compound & symmetry & case & method & remark & calculated band gap [eV] \\
\hline
In1 La1 Li1 & P63/mmc & - & DFT-PBEsol & - & 0.0 \\
As2 Co1 Rh1 & P-3m1 & - & DFT (LDA) & - & 0.0 \\
Cd1 Ga1 Sb1 Se1 & R3m & - & evGW@r2SCAN & - & 1.1 \\
Ga4Al3As7 & R3 & at 6 GPa & B3LYP & doubtful: the result may owe much to the strain of another method's geometry & 2.6 \\